Task: estimate the RPBE at r2SCAN's lattice result for the Zr_Al–O_N pair in wurtzite AlN in P6_3mc (charge -2, C1 symmetry, atom: the defect's O, with 3 Al and 1 Zr as neighbours).
Answer: ωE (stiffest axis, all other atoms clamped) 656 cm^-1